DFT results

Calculations on the (010) surface of Al3P2As [Imm2] (5.9 Å film) with GGA-PBE (remark: doubtful: it includes the strain energy of another functional's geometry) yield a surface formation energy of 0.97 J m⁻².
Calculations on the (1 1 1) face of L12 CuAu3 (d_slab = 11.5 Å) with r2SCAN+D4 (remark: doubtful: it includes the strain energy of another functional's geometry) yield a surface formation energy of 1.23 J m⁻².
With r²SCAN, we obtain for the (0 1 0) face of Ti3HfN4 [C2/m] (d_slab = 7.6 Å) (remark: doubtful: it includes the strain energy of another functional's geometry) a surface formation energy of 2.99 J m⁻².
With MACE-MPA-0 (machine-learned potential), we obtain for the (0 1 0) face of NbTiB2 [Amm2] (d_slab = 6.5 Å) a surface formation energy of 3.12 J m⁻².
With r²SCAN, we obtain for the (0 0 1) face of AlCuCo2 [C2/c] (d_slab = 6.2 Å) (remark: doubtful: it includes the strain energy of another functional's geometry) a surface formation energy of 1.57 J m⁻².
With SevenNet-l3i5 (machine-learned potential), we obtain for the (1 1 0) face of ZnMg3O4 [P4/mmm] (d_slab = 10.6 Å) a surface formation energy of 0.77 J m⁻².
With MACE-MPA-0 (machine-learned potential), we obtain for the (1 0 0) face of Ni2FeMn [I-4m2] (d_slab = 5.3 Å) a surface formation energy of 2.20 J m⁻².
With SevenNet-l3i5 (machine-learned potential), we obtain for the (0001) face of TaGe2 [P6_222] (d_slab = 17.9 Å) a surface formation energy of 1.31 J m⁻².
Calculations on the (10-10) face of CuAl [R-3m] (d_slab = 4.0 Å) with GGA-PBEsol (remark: doubtful: it includes the strain energy of another functional's geometry) yield a surface formation energy of 1.53 J m⁻².
With GGA-PBEsol, we obtain for the (1 0 0) face of perovskite CrYO3 (d_slab = 11.0 Å) (remark: not the ground state) a surface formation energy of 1.58 J m⁻².
Calculations on the (11-20) face of LuNaS2 [R-3m] (d_slab = 5.8 Å) with r²SCAN yield a surface formation energy of 1.08 J m⁻².
Calculations on the (1 0 0) face of PtIrGeSi [Pmn2_1] (d_slab = 5.4 Å) with PW91 (remark: doubtful: it includes the strain energy of another functional's geometry) yield a surface formation energy of 1.71 J m⁻².
Calculations on the (1 0 0) face of ZrBaGe2 [Pmn2_1] (d_slab = 3.9 Å) with MACE-MPA-0 (machine-learned potential) yield a surface formation energy of 0.66 J m⁻².
Calculations on the (10-10) face of δ′-NbN (d_slab = 5.1 Å) with GGA-PBEsol yield a surface formation energy of 2.48 J m⁻².
Calculations on the (11-20) face of delafossite YCuO2 [R-3m] (d_slab = 5.3 Å) with GGA-PBEsol yield a surface formation energy of 1.13 J m⁻².
Calculations on the (11-20) surface of HfTaN2 [P-6m2] (9.0 Å film) with GGA-PBEsol yield a surface formation energy of 2.72 J m⁻².
With MACE-MPA-0 (machine-learned potential), we obtain for the (110) surface of AuGaAl [P4mm] (8.6 Å film) a surface formation energy of 0.57 J m⁻².
With LDA, we obtain for the (1 1 0) face of VN [F-43m] (d_slab = 4.6 Å) a surface formation energy of 2.01 J m⁻².
Calculations on the (10-10) face of wurtzite InAs [P6_3mc] (d_slab = 14.9 Å) with GGA-PBE (remark: doubtful: it includes the strain energy of another functional's geometry) yield a surface formation energy of 0.38 J m⁻². When InAs (F-43m) is measured, the surface energy is 0.43 J/m² (single crystal, (110) face, indentation).
Calculations on the (0001) face of Re [P6_3/mmc] (d_slab = 11.2 Å) with MACE-MPA-0 (machine-learned potential) yield a surface formation energy of 2.79 J m⁻².
Calculations on the (0 0 1) face of CrB-type NiB (d_slab = 8.9 Å) with GGA-PBE (remark: doubtful: it includes the strain energy of another functional's geometry) yield a surface formation energy of 2.50 J m⁻².
With WC, we obtain for the (10-10) surface of MnBi [P63/mmc] (14.6 Å film) (remark: doubtful: it includes the strain energy of another functional's geometry) a surface formation energy of 0.83 J m⁻².
With GGA-PBEsol, we obtain for the (10-10) face of NbTaN2 [P-3m1] (d_slab = 10.0 Å) a surface formation energy of 2.35 J m⁻².
With GGA-PBE, we obtain for the (0001) face of C40 TaSi2 (d_slab = 10.9 Å) (remark: doubtful: it includes the strain energy of another functional's geometry) a surface formation energy of 2.41 J m⁻².